DFT (r2SCAN) predicts that CoScSi (space group Pnma) has a crystal density of 5.07 g/cc, an energy above the lowest-energy combination of other phases of -57 meV/atom, a cohesive energy (E_coh) of 5.26 eV/atom and a DOS at EF of 0.42 per eV per atom.